Computed values

| formula | case | functional | remark | result |
|---|---|---|---|---|
| antipolar Pbca HfO2 (010) slab in vacuum (6 cation layers) | Miller indices referred to a 10.0 × 5.2 × 5.0 Å cell, under +3% biaxial strain, clean surfaces | r2SCAN+rVV10 | not checked against measurements; the k-mesh can miss a band edge | ionisation potential averaged over the two faces 8.32 eV; electron affinity E_vac − EC (avg. of both sides) 3.79 eV; computed band gap Eg (counting any surface states) 4.52 eV |
| Pca2_1 Hf0.5Zr0.5O2 (111) slab in vacuum (3 cation layers) | c-axis polarization, plane-by-plane Hf/Zr alternation, top and bottom each with 4 × (2 F in place of one O) per 45 Å² cell | HSE06 on r2SCAN+rVV10 geometries | this method missed its lab check; it may have no barrier to the lower form; only metastable; the k-mesh can miss a band edge | ionization energy (IE) from the bulk VBM at the face with positive polarization charge 10.03 eV; bulk-referenced ionization potential of the negatively polarized surface 9.86 eV |
| Pca2_1 ZrO2 (001) slab in vacuum (6 cation layers) | polar axis c, with 1 × (O²⁻ added on the positive face and O²⁻ taken off on the negative face) per 27 Å² cell, faces named by its polarization as cut | r2SCAN+rVV10 | not checked against measurements; the film left that phase as it relaxed, and what it became depends on the search; the k-mesh can miss a band edge | surface ionization energy at the positive end of the polarization 7.06 eV; ionisation potential at the negatively polarised face 7.33 eV; electron affinity (EA) on the face with positive polarisation charge 3.09 eV; P− surface electron affinity 3.36 eV; computed band gap Eg (counting any surface states) 3.97 eV |
| unsupported MgO(100) film (NaCl structure, Fm-3m, 6 cation layers) | zero adsorbate coverage | one-shot HSE06 on r2SCAN+rVV10 orbitals and geometries | this method missed its lab check; the k-mesh can miss a band edge | ionisation potential from the bulk valence band maximum averaged over the two faces 6.24 eV |